| Crystal | System | Functional | Remark | Intra-adsorbate Zn–C bond length [Å] | C-C bond length of the adsorbed species [Å] |
|---|---|---|---|---|---|
| Zn(C₂H₅)₂ on acac-precovered Ir(111) (3.1 acac/nm²) | 1.61 nm² cell, acac: acetylacetonate | rev-vdW-DF2 | it may split as it lands; the layer has a lower arrangement that the search missed; the search may have missed a lower arrangement of the layer | 1.95 | 1.54 |